crystal & symmetry & system & experiment & theory & result \\
\hline
rhombohedral BTO & - & - & BaTiO3 (tetragonal, P4mm): band gap = 3.3 eV & HSEsol & calculated band gap 3.71 eV \\
Sn$_{3}$Si$_{5}$Ge$_{8}$ & #8 & ordered, space group Cm, 50% unlike pairs & - & GFN1-xTB (tight binding) & volume 24.7 Å³/atom \\